Calculated properties

rVV10 predicts that SnTe2 in P-3m1 has a lattice constant a of 4.459 Å, a lattice constant c of 5.721 Å, a density of 6.303 g/cm³, a mean distance to the nearest neighbour of 3.118 Å and a mean distance from Te to its 3 nearest neighbours of 3.118 Å.
DFT (r2SCAN) gives Au2Ga2Te3Se in C2 (-2.4% biaxial strain in the (001) plane) a lattice constant a of 13.12 Å, a lattice constant b of 6.045 Å, a lattice constant c of 6.310 Å, a density of 7.374 g/cm³, a mean distance to the nearest neighbour of 2.556 Å and a shortest distance from Te to its first shell of neighbours of 2.614 Å.